| crystal | symmetry | case | method | remark | result | experiment |
|---|---|---|---|---|---|---|
| CaPt2AlGe | P4/nmm | (100) face, thickness t = 4.1 Å | PBEsol | - | surface formation energy 1.1 J/m^2 | - |
| InGa5P3As3 | P3m1 | erbium incorporated on the indium sublattice, 1 out of 4 | PBEsol | - | unit cell dimension a 3.938 angstrom; c-axis lattice parameter 19.88 angstrom; ⟨d⟩ from the doped site to its 4 NNs 2.650 angstrom; ΔV/V (per-atom volumes) 0.270 % | - |
| ZrTi3MoC4 | Cm | - | PBEsol | - | D(E) averaged from about 0.4 eV below to about 0.4 eV above E_F 0.449 states/eV per atom; Ti4MoC4–Zr4MoC4 mixing energy (I4/m endmembers as reference) 40.87 meV/atom | - |
| Ni2CuAgSn2 | Amm2 | - | r²SCAN | - | mean atomic volume 17 A^3/atom | - |
| In3AlP2As2 | Fmm2 | - | PBEsol | - | bulk modulus 65 GPa | - |
| CuP2 | P2_1/c | (001) face, thickness t = 13.7 Å | PBEsol | - | CBM depth below vacuum 5.2 eV | - |
| CoPd3 | C2/m | - | PBEsol | - | D(E) averaged from about 0.4 eV below to about 0.4 eV above E_F 1.212 states/eV per atom; spin polarization around the Fermi energy -42.27 %; highest spin magnetic moment among all atomic sites 2.010 μ_B | CoPd3 (phase not stated): ordered moment = 1.92 μB (for Co, neutron diffraction) |
| Hf4AuS8 | F-43m | (001) surface, 5.2 Å film | MS-PBEl | - | workfunction 3.8 eV | - |
| Ba2Au5Sb2As | P-4m2 | - | MS0 | doubtful | D(E) averaged from about 0.4 eV below to about 0.4 eV above E_F 0.298 states/eV per atom | - |
| CaZn4Al2 | I4/mmm | (101) face, thickness t = 8.2 Å | optB86b-vdW | - | workfunction 4.5 eV | - |
| RhCuZn6 | Pmm2 | neutral rhodium monovacancy, 32-atom simulation cell | HSE06 | - | D(E) averaged from about 0.4 eV below to about 0.4 eV above E_F 0.246 states/eV per atom | - |
| Ti2MoNi | P4/mmm | - | r²SCAN | - | mean atomic volume 15 A^3/atom | - |